Calculated properties

MS2 run on AlBAs2 (space group P-4m2), -1.6% uniaxial strain along [001] finished: calculated Eg (direct) = 1.046 eV
PET-OMat-S (machine-learned potential) run on monoclinic Sn₃Ge₃SeSTe₄ (space group Cm, #8) finished: bulk modulus K = 29 GPa
HSE run on trigonal Na₂YScS₄ (space group P3̄m1, #164) finished: calculated band gap = 2.93 eV
MACE-MPA-0 (machine-learned potential) run on orthorhombic MgScTiCSn (space group Pmmm, #47), +1.5% uniaxial strain parallel to [010] finished: minimum optical phonon frequency ω_min at the Γ point (imaginary modes negative) = 100.1 cm^-1